Simulation summary

a-InGaZnO (In:Ga:Zn = 2:3:1), In atom (bonded to 5 O; 3.37 Å from the defect) at interstitial H (charge -1; as H on metal; nearest metals Ga at 1.7 Å, In at 1.9 Å, Ga at 2.8 Å, Ga at 3.0 Å and Ga at 3.0 Å); HSE06 on r²SCAN geometries (remark: such values missed their lab check, which had only other elements; a learned potential made the glass; usually not the lowest form at this charge); ¹¹⁵In C_Q 335 MHz
amorphous In-Zn oxide (In:Zn = 2:1), In atom (bonded to 6 O; 2.80 Å from the defect) at an O vacancy with one H 2.5 Å away (charge -1; as H on metal; the missing O was bonded to 4 In; the metals nearest to the vacant site are In at 1.6 Å, In at 1.9 Å, In at 2.4 Å, In at 2.6 Å and Zn at 3.6 Å); LAK on r²SCAN geometries (remark: such values missed their lab check, which had only other elements; a learned potential made the glass; it may ionize in a larger cell; metals trap two of the electrons, and in HSE06 such forms are almost never as stable as charge +1); ¹¹⁵In C_Q -163 MHz